Calculated properties

intact Zn–O bond close to the interface between amorphous SiO$_2$ and the amorphous InGaZnO$_4$ beneath it (model 2), 0.1 Å into the amorphous SiO2 from interface 1, total charge 0, reaction: Zn-O + H2O → Zn-OH + H-O by HISS (remark: one path at one site in one model; not checked against measurements) -> forward reaction barrier 0.09 eV, reverse activation energy 0.71 eV, reaction energy (negative = exothermic) -0.62 eV
regular Si-O bond near the interface of monoclinic HfO2(001) on amorphous SiO2, 0.6 Å into the amorphous SiO2 from interface 1, total charge 0, reaction: Si-O + H2 → Si-H + H-O by r²SCAN+rVV10 (remark: one path at one site in one model; the bonds that change differ from those named; may include a change elsewhere in the stack; more than one step, with one saddle converged; not checked against measurements) -> forward reaction barrier 2.29 eV, reverse activation energy 1.28 eV